DFT results

calcium magnesium orthosilicate olivine by r²SCAN → net spin moment 0.00 μB per atom